- reactant complex of the gas-phase ligand exchange MoO2F2 + Al(N(CH3)2)3 → MoO2(N(CH3)2)F + Al(N(CH3)2)2F, total electron spin 0: ωB97X-D3(BJ) scissile Mo–F bond distance 1.88 Å, Mayer bond order (MBO) of the Mo–F bond cleaved during the reaction 0.83, scissile Al–N bond distance 1.97 Å, Mayer bond order (MBO) of the Al–N bond cleaved during the reaction 0.54, Mo–N distance (bond formed in the reaction) 2.14 Å, Mo-N Mayer bond order (bond formed by the reaction) 0.68
- pre-reactive complex of the abstraction MoO2F2 + SiCl3 → MoO2F + SiCl3F in the gas phase, multiplicity: doublet: ωB97X-D3(BJ) scissile Mo–F bond distance 1.87 Å, Mayer bond order (MBO) of the Mo–F bond cleaved during the reaction 0.80, Si–F distance (bond formed in the reaction) 2.94 Å, Si-F Mayer bond order (bond formed by the reaction) 0.00
- gas-phase ligand-exchange reaction MoF6 + In(CH3)3 → Mo(CH3)F5 + In(CH3)2F: ωB97X-D3(BJ) first reactant's reacting Mo–F bond length 1.82 Å, Mo-F Mayer BO (reacting bond, reactant 1) 0.97, Hirshfeld partial charge on the Mo atom of the first reactant 1.15 e, R_In–C (reacting bond in reactant 2) 2.15 Å, second-reactant Mayer bond order for the In–C bond that undergoes reaction 1.03, net atomic charge of In in the second reactant from Hirshfeld analysis 0.60 e